{"compound": "orthorhombic Ti3MnCaSr3O12", "space_group": "Pma2", "method": "r²SCAN+U shifted to the HSE06 gap", "long-wavelength refractive index": 2.28, "electronic contribution to the dielectric constant": 5.20, "refractive index n (λ = 589 nm)": 2.40, "birefringence in the long-wavelength limit": 0.033, "birefringence at 589 nm": 0.068, "photon energy hν at the 1 per micron onset of direct absorption [eV]": 2.81}
{"compound": "Sr2FeWO6", "space_group": "P-1", "method": "r²SCAN+U shifted to the HSE06 gap", "long-wavelength refractive index": 2.23, "electronic contribution to the dielectric constant": 4.95, "refractive index n (λ = 589 nm)": 2.51, "birefringence in the long-wavelength limit": 0.054, "birefringence at 589 nm": 0.217, "photon energy hν at the 1 per micron onset of direct absorption [eV]": 2.21}